compound & case & method & remark & result \\
\hline
a-Si3N4 slab terminated by NH2 (4.3 nm⁻²) and NH (4.3 nm⁻²) & RuO4 adsorbed on a full inhibitor layer of HCOOH (bound by HCOOH + NH2* → CHO2* + NH3; 4.3 per nm²), less one molecule per cell,, surface cell area 1.16 nm² & r2SCAN+rVV10 & one patch of a glass that a learned potential made; the slab has a lower form & d(O_ads–Si_surf), shortest 2.87 Å; height of the precursor Ru atom above the topmost heavy atom of the undisturbed layer 0.1 Å; net charge of the adsorbed molecule by Bader charge analysis -0.15 e \\
amorphous SiO2 functionalized with 4.1 Si-CH3 groups per square nanometer & Mo(CO)6 adsorbed, surface cell area 1.45 nm² & r2SCAN+rVV10 & one patch of a glass that a learned potential made; the slab may have a lower form & d(O_ads–Si_surf), shortest 3.49 Å; net charge of the adsorbed molecule by Bader charge analysis -0.02 e \\
clean (001) surface of C54-type TiSi2 & MoO2Cl2 adsorbed on a full inhibitor layer of trimethoxy(propyl)silane (bound by Si(nPr)(OMe)3 → SiC5H13O2* + CH3O*; 1.3 per nm²), less one molecule per cell,, surface cell area 1.57 nm² & r2SCAN+rVV10 & the slab has a lower form & d(O_ads–Si_surf), shortest 1.78 Å; d(O_ads–Ti_surf), shortest 1.88 Å; d(Mo_ads–Si_surf), shortest 2.36 Å; height of the precursor Mo atom above the topmost heavy atom of the undisturbed layer -1.8 Å; net charge of the adsorbed molecule by Bader charge analysis -2.31 e \\